Calculated properties

Compound, Space group, Case, Functional, Remark, Electron effective mass m* [m_0], experiment
HfZnO3, R-3c, -, HSE, -, 0.40, -
3R-MoS2, -, +6.75% shear strain between [11-20] and [0001], r²SCAN+D3(BJ), doubtful, 0.66, "MoS2 (P63/mmc): electron mass = 0.85 m_e (approximate, electron-doped surface layer, density of order 1e13 cm-2, ARPES)"
CH3Br, Cmc21, -, rVV10, -, 0.78, -
ordered Sr0.5Ca0.5Y2O4, F-43m, -, DFT-LDA, -, 0.58, -
CBr3F3Ge, C2/m, -, r²SCAN+rVV10, -, 1.67, -
ordered SnS1.5Se0.25Te0.25, R3m, -, WC, -, 0.41, -
Mg4Zn3CdSe8, C2, "+4.5% uniaxial strain along [001], other dimensions held", GGA-PBEsol, -, 0.13, -
C8H4N2, P21/c, -, r²SCAN+D4, doubtful, 2.82, -
C6H8N8O8, C2/m, -, HSE06+D3, -, 1.46, -
ordered Mg0.2Cd0.8S0.6Te0.4, R3m, -, r²SCAN, -, 0.16, -
AlNF, C2/m, on the lattice of InNF, r²SCAN+rVV10, -, 0.57, -
Ga6InP3As4, R3m, +2% biaxial strain in the (0001) plane, GGA-PBEsol, -, 0.04, -
P4S9, P21/c, -, r²SCAN+D4, -, 1.59, -
tetragonal zircon VBiO4, -, -1.2% biaxial strain in the (001) plane, r²SCAN, -, 1.18, -
ordered WSe0.25Te1.75, Pm, +2.4% uniaxial strain along [100], r²SCAN+rVV10, -, 0.48, -
La2Bi4O9, C2, -, r²SCAN, -, 1.45, -